{"compound": "EuRu2As2", "system": "(101)-oriented film, approximately 8 Å thick, with Sb on the outermost As sites", "method": "r²SCAN", "net spin moment [μB per atom]": 1.4}
{"compound": "ZrRuPdGa", "space_group": "I-4m2, #119", "method": "PET-OMat-S (machine-learned potential)", "volume [Å^3/atom]": 16}
{"compound": "ruthenium monophosphide", "space_group": "C2/m, #12", "method": "r²SCAN", "bulk modulus B_0 [GPa]": 218}
{"compound": "Cs2PtH4", "space_group": "P42/mnm, #136", "method": "r²SCAN", "length of lattice vector a [Å]": 6.198, "cell parameter along the c axis [Å]": 8.769}
{"compound": "La3Pd3Ag3Al5Ga", "space_group": "Cm", "system": "close pair", "method": "r²SCAN", "closest separation of the Ga atom pair [Å]": 4.054}
{"compound": "platinum", "space_group": "P63/mmc, #194", "system": "(10-11)-oriented surface, slab thickness = 8.6 Å", "method": "vdW-DF", "remark": "doubtful: it includes the strain energy of another functional's geometry", "specific surface energy [J/m²]": 1.4, "experiment": "Pt (Fm-3m): mean surface energy 2.28 J/m² (at the melting point)"}
{"compound": "SnGe3Si6", "space_group": "R3m, #160", "system": "As atom occupying a Si lattice site (site 6 of 6), sublattice concentration 1/42", "method": "optB86b-vdW", "remark": "doubtful: it includes the strain energy of another functional's geometry", "ΔE_sub [eV]": 0.6}
{"compound": "CsY2F7", "space_group": "Cmmm, #65", "system": "neutral F monovacancy (site 1 of 3), 40-atom simulation cell, with respect to the elemental phases", "method": "GGA-PBEsol", "formation energy [eV]": 6.5}
{"compound": "MgYPd", "space_group": "P-62m, #189", "system": "(10-10)-oriented surface, slab thickness = 12.8 Å", "method": "GAM", "remark": "doubtful: it includes the strain energy of another functional's geometry", "specific surface energy [J/m²]": 1.4}
{"compound": "TiHfCN", "space_group": "P4/mmm, #123", "system": "neutral C monovacancy, 32-atom simulation cell, with respect to the elemental phases", "method": "r²SCAN", "formation energy [eV]": 1.1}
{"compound": "Sr3MgIn", "space_group": "Cmcm, #63", "system": "(0 0 1)-oriented surface, slab thickness = 5.8 Å", "method": "HISS", "density of electronic states g(E) within roughly 0.2 eV on either side of the Fermi level [states/eV per atom]": 0.657}
{"compound": "La2Zn3AlGe4", "space_group": "P-4m2, #115", "method": "r²SCAN", "heat of formation [eV per atom]": -0.5}
{"compound": "TaNb2C2", "space_group": "R-3m, #166", "system": "(11-20)-oriented surface, slab thickness = 7.8 Å", "method": "HSE", "computed energy gap [eV]": 0.0}
{"compound": "InAl2BP4", "space_group": "R3m, #160", "system": "neutral B monovacancy, 32 atoms per supercell", "method": "mTASK", "net spin magnetisation per cell [Bohr magnetons]": 1.083, "largest single-site spin moment (m_max) [Bohr magnetons]": 0.226}
{"compound": "IrCo2Ag", "space_group": "R-3m, #166", "system": "(11-20)-oriented surface, slab thickness = 6.6 Å", "method": "r²SCAN", "density of electronic states g(E) within roughly 0.2 eV on either side of the Fermi level [states/eV per atom]": 0.778, "spin polarization around the Fermi energy [%]": -38.09, "largest single-site spin moment (m_max) [Bohr magnetons]": 2.139}
{"compound": "Pt2Pd", "space_group": "I4/mmm, #139", "system": "neutral Pd monovacancy, 27 atoms per supercell", "method": "GGA-PBEsol", "density of electronic states g(E) within roughly 0.4 eV on either side of the Fermi level [states/eV per atom]": 1.484}
{"compound": "CoNi5Cu4", "space_group": "P4/mmm, #123", "method": "EAM (force field)", "lowest q = 0 optical phonon frequency ν_opt (minus sign if imaginary) [cm-1]": 63.15}
{"compound": "V3W6Cr2", "space_group": "C2/m, #12", "method": "PET-OMat-S (machine-learned potential)", "VRH shear modulus G [GPa]": 98.32, "Young's modulus (Voigt–Reuss–Hill average) [GPa]": 261.2, "ν (Hill average)": 0.328, "v_L (polycrystal) [km/s]": 5.243, "speed of sound (shear waves, polycrystal) [km/s]": 2.650, "elastic Debye temperature θ_D [K]": 361.4}
{"compound": "TiNb3Al12", "space_group": "Im-3m, #229", "method": "OFR2", "volume [Å^3/atom]": 15}
{"compound": "NaInSeTe", "space_group": "Cc, #9", "system": "Bi atom occupying a Te lattice site, sublattice concentration 1/8", "method": "GGA-PBEsol", "mean distance between the dopant and its 4 nearest neighbours [Å]": 3.092, "per-atom volume change ΔV/V_0 [%]": -2.777}
{"compound": "Ba8Zn3HgAs2P6", "space_group": "P1, #1", "method": "GGA-PBEsol", "ρ_calc [g cm⁻³]": 5.144, "nearest-neighbor distance averaged over all atoms [Å]": 2.751, "length of lattice vector a [Å]": 8.660, "lattice parameter b [Å]": 8.936, "cell parameter along the c axis [Å]": 8.998, "average distance d_avg from Hg to the 4 nearest atoms [Å]": 2.791}
{"compound": "InAl3Sb4", "space_group": "R3m, #160", "system": "(11-20)-oriented surface, slab thickness = 6.6 Å", "method": "r²SCAN", "computed minimum direct band gap [eV]": 0.494}
{"compound": "Zr5C2N3", "space_group": "I4/mmm, #139", "system": "(1 1 0)-oriented surface, slab thickness = 6.9 Å", "method": "SOGGA", "E_vac − E_F [eV]": 2.8}
{"compound": "NbSn2", "space_group": "I4/mcm", "system": "(101) surface, 8.6 Å film", "method": "PET-OMat-S (machine-learned potential)", "specific surface energy [J/m²]": 1.0}